{"compound": "Si-N cleavage reaction in the SiN_x wet etch by aqueous H3PO4 (model cluster Si(NH2)F2-NH2)", "system": "with 3 extra explicit water molecules and 1 M etchant, via an associative route", "method": "ωB97M-V/C-PCM//B3LYP-D4", "remark": "this method missed its lab check; in ωB97M-V/SMD it lies below a neighboring minimum, so is no barrier from that side", "Gibbs energy of the second transition state relative to the separated reactants (H transfer, 25 °C) [kJ/mol]": 32.2, "Gibbs energy of the fifth transition state relative to the separated reactants (2 H transfers, 25 °C) [kJ/mol]": -70.7}
{"compound": "Si–Si bond scission by HF2⁻ in water for the silicon model cluster Si(SiH3)2(OH)–SiH3", "system": "with 3 extra explicit water molecules and 1 M etchant, via an associative route", "method": "PBE0-D3(BJ)/SMD//B3LYP-D4", "remark": "this method missed its lab check; no saddle was found, so a constrained structure stands in for it", "Gibbs energy of the second transition state relative to the separated reactants (Si-Si breaks, 25 °C) [kJ/mol]": 81.6}
{"compound": "aqueous cleavage of the Si-O bond of Si(OH)3-OSO2OH (a cluster model of SiO2 in sulfuric acid) by H3PO4", "system": "with 3 extra explicit water molecules and 1 M etchant, via an associative route", "method": "ωB97M-V/SMD//B3LYP-D4", "remark": "this method missed its lab check; in ωB97M-V/SMD it lies below a neighboring minimum, so is no barrier from that side", "Gibbs energy of the second transition state relative to the separated reactants (Si-O breaks and H transfer, 25 °C) [kJ/mol]": 6.0}
{"compound": "the aqueous cleavage of the Ti-N bond of Ti(NH2)3-NHTi(NH2)3 (a cluster model of a nitrogen-rich nitride of Ti) by H3PO4", "system": "3 further explicit waters, etchant at 1 mol/L, a path on which the metal first binds the new group", "method": "PBE0-D3(BJ)/SMD//B3LYP-D4", "remark": "this method missed its lab check; no saddle was found, so a constrained structure stands in for it; includes the metal's uptake of water; the metal may hold too few waters; forms with a further bridge, which can be much lower, were left out", "Gibbs energy of the second transition state relative to the separated reactants (Ti-N breaks, 25 °C) [kJ/mol]": -388.7}